Calculated properties

Crystal & System & Theory & Remark & Potential energy V (zero for the slab at rest with the projectile far away) [eV] \\
\hline
free monolayer of h-BN & one impact of a neutral 75 eV Ar atom, incident along the normal, aimed at a point 0.1 Å from the highest B atom, on a line that passes 0.10 Å from B at the top and 1.38 Å from N at the top, slab at 0 K, at the moment of the greatest force on the projectile & PBEsol on r2SCAN geometries & not checked against measurements; one trajectory, not a mean & 28.73 \\
amorphous SiO2 (1.4 free OH nm⁻²) & one impact of a neutral 5 eV H atom, incident along the normal, on a line that passes 0.34 Å from O 0.6 Å below the top and 1.46 Å from Si 1.2 Å below the top, slab at 0 K, at the moment of the greatest force on the projectile & PBEsol on r2SCAN geometries & not checked against measurements; one trajectory, not a mean; a learned potential made the glass & 3.53 \\
bare W(100) surface & one impact of a neutral 15 eV He atom, incident along the normal, on a line that passes 0.35 Å from W 1.5 Å below the top and 1.87 Å from W 3.1 Å below the top, slab at 0 K, at the moment of the greatest force on the projectile & RPBE on r2SCAN geometries & not checked against measurements; one trajectory, not a mean & 13.59 \\
monolayer of MoS2 & one impact of a neutral 15 eV Ar atom, incident along the normal, on a line that passes 1.44 Å from S at the top and 1.89 Å from S at the top, slab at 0 K, at the moment of the greatest force on the projectile & r2SCAN & not checked against measurements; one trajectory, not a mean & 7.67 \\
fluorinated m-HfO2(-111) slab with F coverage of 18.3 nm⁻² & one impact of a neutral 25 eV Ar atom, incident along the normal, on a line that passes 1.14 Å from F 1.0 Å above the top and 1.30 Å from Hf 0.5 Å below the top, slab at 0 K, at the moment of the greatest force on the projectile & r2SCAN+rVV10 on r2SCAN geometries & not checked against measurements; one trajectory, not a mean & 5.47 \\
clean Si(100) surface with the p(2×2) buckled-dimer reconstruction & one impact of a neutral 5 eV F atom, incident along the normal, on a line that passes 1.79 Å from Si at the top and 0.84 Å from Si 1.4 Å below the top, slab at 0 K, at the moment of the greatest force on the projectile & PBEsol on r2SCAN geometries & not checked against measurements; one trajectory, not a mean & -1.44 \\
bare Pt(111) surface & one impact of a neutral 14.3 eV Xe atom, configuration of maximum force on the projectile, approach at 45° from perpendicular, extrapolated incoming path passing two first-layer Pt atoms at 0.97 and 1.34 Å, target temperature 0 K & r2SCAN+rVV10 on r2SCAN geometries & not checked against measurements; one trajectory, not a mean & 6.06 \\
graphite(0001) & one impact of a neutral 42 eV Ar atom, incident along the normal, on a line that passes 0.70 Å from C at the top and 0.72 Å from C at the top, slab at 0 K, at the moment of the greatest force on the projectile & PBEsol on r2SCAN geometries & not checked against measurements; one trajectory, not a mean & 18.61 \\